Calculated properties

When the (Mg(Hf)–Ti(Hf)) defect complex in ordered Hf0.5Zr0.5O2 (space group Pc, #7) (polar orthorhombic phase, Hf and Zr in alternate (001) planes, charge -1, spin 1/2, about C1 symmetry, nucleus: O with 1 Mg at 2.10 Å, 1 Hf at 2.28 Å and 1 Zr at 2.29 Å, with the most spin) is calculated with HSE (remark: this charge is never the stable one), the isotropic ¹⁷O hyperfine constant A_iso is -47.6 MHz, the ¹⁷O anisotropic HFCC A_aniso (A∥ = A_iso + 2A_aniso) is -128 MHz, the oxygen-17 quadrupole coupling constant (QCC) is -14.8 MHz, the EFG asymmetry parameter η is 0.03, the ∫(ρ↑ − ρ↓) dV over the atom's Voronoi cell is 0.872 electrons and the local s-channel spin population (PAW-sphere projection) is 0.012 electrons. We ran DD-PBE0 on HSE06 geometries on the (Ge(Si)–Cu(i)) defect complex in α-quartz SiO2 (charge +2, spin 1/2, about C1 symmetry, nucleus: O with 2 Si at 1.65 to 1.67 Å and 1 Cu at 2.24 Å, 2.24 Å from the atom with the most spin) and found that its isotropic ¹⁷O hyperfine constant A_iso is -18.3 MHz, its ¹⁷O anisotropic HFCC A_aniso (A∥ = A_iso + 2A_aniso) is -5.00 MHz and its ∫(ρ↑ − ρ↓) dV over the atom's Voronoi cell is 0.022 electrons. We ran DD-PBE0 on HSE06 geometries on the (Sc(Hf)–V(O)) defect complex in baddeleyite-type HfO2 (charge +2, spin 1/2, on the O site with 3 Hf at a mean 2.08 Å, about C1 symmetry, nucleus: O with 3 Hf at 2.04 to 2.19 Å, 2.56 Å from the atom with the most spin) and found that its isotropic ¹⁷O hyperfine constant A_iso is -18.9 MHz, its ¹⁷O anisotropic HFCC A_aniso (A∥ = A_iso + 2A_aniso) is -17.5 MHz, its oxygen-17 quadrupole coupling constant (QCC) is -2.04 MHz and its ∫(ρ↑ − ρ↓) dV over the atom's Voronoi cell is 0.103 electrons. We ran DD-PBE0 on HSE06 geometries on the (Ge(Y)–Ge(Y)) defect complex in bixbyite Y2O3 (charge +1, spin 1/2, on the Y site with 6 O at a mean 2.28 Å and the Y site with 6 O at a mean 2.28 Å, about C1 symmetry, nucleus: O with 1 Ge at 1.89 Å and 3 Y at 2.37 to 2.47 Å, 1.89 Å from the atom with the most spin) (remark: this charge is never the stable one) and found that its isotropic ¹⁷O hyperfine constant A_iso is -64.3 MHz, its ¹⁷O anisotropic HFCC A_aniso (A∥ = A_iso + 2A_aniso) is -16.8 MHz, its oxygen-17 quadrupole coupling constant (QCC) is -5.04 MHz and its ∫(ρ↑ − ρ↓) dV over the atom's Voronoi cell is 0.106 electrons. We ran HSE on Sc on Zr's site next to Sc on Zr's site in monoclinic ZrO2 (space group P21/c) (charge -1, spin 1/2, about C1 symmetry, nucleus: O with 2 Zr at 2.04 to 2.13 Å and 1 Sc at 2.06 Å, 2.84 Å from the atom with the most spin) (remark: this charge is never the stable one) and found that its isotropic ¹⁷O hyperfine constant A_iso is -6.41 MHz, its ¹⁷O anisotropic HFCC A_aniso (A∥ = A_iso + 2A_aniso) is -5.72 MHz, its oxygen-17 quadrupole coupling constant (QCC) is -0.87 MHz, its EFG asymmetry parameter η is 0.62, its ∫(ρ↑ − ρ↓) dV over the atom's Voronoi cell is 0.032 electrons and its local s-channel spin population (PAW-sphere projection) is 0.001 electrons. We ran r²SCAN on HSE06 geometries on the point defect Ni(i) in alpha-Al2O3 (charge -1, spin 1/2, about C1 symmetry, nucleus: O with 4 Al at 1.81 to 2.01 Å and 1 Ni at 2.22 Å, 2.22 Å from the atom with the most spin) (remark: this charge is never the stable one; in a test radical the isotropic part was over 25% off the all-electron value) and found that its isotropic ¹⁷O hyperfine constant A_iso is -194 MHz and its ¹⁷O anisotropic HFCC A_aniso (A∥ = A_iso + 2A_aniso) is -10.5 MHz. When the point defect Ir(In) in bixbyite In2O3 (charge +2, spin 1, on the In site with 6 O at a mean 2.18 Å, about Ci symmetry, nucleus: O with 1 Ir at 2.02 Å and 3 In at 2.22 to 2.28 Å, 2.02 Å from the atom with the most spin, mean of 2 alike) is calculated with DD-PBE0 on HSE06 geometries, the isotropic ¹⁷O hyperfine constant A_iso is -0.29 MHz, the ¹⁷O anisotropic HFCC A_aniso (A∥ = A_iso + 2A_aniso) is -2.27 MHz, the oxygen-17 quadrupole coupling constant (QCC) is -5.29 MHz and the ∫(ρ↑ − ρ↓) dV over the atom's Voronoi cell is 0.019 electrons. We ran r²SCAN on HSE06 geometries on the (Al(Ga)–Li(Ga)) defect complex in β-Ga2O3 (charge 0, spin 1, on the Ga site with 4 O at a mean 1.84 Å and the Ga site with 6 O at a mean 2.00 Å, about C1 symmetry, nucleus: O with 1 Ga at 1.90 Å, 1 Al at 1.94 Å and 1 Li at 1.98 Å, 3.06 Å from the atom with the most spin) (remark: in a test radical the isotropic part was over 25% off the all-electron value) and found that its isotropic ¹⁷O hyperfine constant A_iso is -49.3 MHz and its ¹⁷O anisotropic HFCC A_aniso (A∥ = A_iso + 2A_aniso) is -56.8 MHz.